When Zn4S2SeTe (P3m1) is calculated with Stillinger-Weber (force field), the softest optical mode frequency at q = 0 (negative if unstable) is 55.73 1/cm.

We ran PBE+D3(BJ) on Hf5S6Se4 (P3m1) (biaxial ε∥ = +2%, (0001) plane) and found that its lattice parameter along the a axis is 3.723 Å, its lattice parameter c is 29.14 Å, its volumetric mass density is 6.650 g/cm³, its nearest-neighbor distance averaged over all atoms is 2.599 Å, its minimum first-shell distance around S is 2.552 Å and its maximum distance from S to its first-shell neighbors is 2.567 Å.

When ZrNb7 (P2/m) (biaxial ε∥ = -2.25%, (100) plane) is calculated with ADP (force field), the strain energy is 14.12 meV/atom and the direction-averaged in-plane stress σip (positive for tension) is -5.777 GPa.

When PdNi7 (Pmmm) (biaxial ε∥ = +1.5%, (001) plane) is calculated with PBE, the DOS within ~0.2 eV of EF is 1.710 states/eV per atom, the degree of spin polarisation around EF is -80.07 %, the highest spin moment of any atom is 0.684 μB, the strain energy is 4.856 meV/atom and the direction-averaged in-plane stress σip (positive for tension) is 4.714 GPa.